First-principles data

According to DFT (r2SCAN), Mg4CuIn3 [P4/mmm, No. 123] has a density of 5.04 g/cm³, an energy above competing phases of 27 meV/atom, a cohesive energy of 2.35 eV/atom and a states at Fermi level of 0.35 per eV per atom.

According to DFT (r2SCAN), paraelectric tin hexathiohypodiphosphate has a density of 3.41 g/cm³, an energy above competing phases of 6 meV/atom and a cohesive energy of 3.49 eV/atom. In the lab, Sn2P2S6 (Pc) shows a density of 3.54 g/cm³ (298 K).

At the DFT (r2SCAN) level, YCu2Sb2 [Cmcm, No. 63] shows a density of 7.41 g/cm³, an energy above competing phases of 35 meV/atom, a cohesive energy of 3.92 eV/atom and a states at Fermi level of 0.23 per eV per atom.

At the r²SCAN+rVV10 level, MgInAlTe4 [I-4, No. 82] shows a density of 4.78 g/cm³, an energy above competing phases of -3 meV/atom and a cohesive energy of 3.24 eV/atom.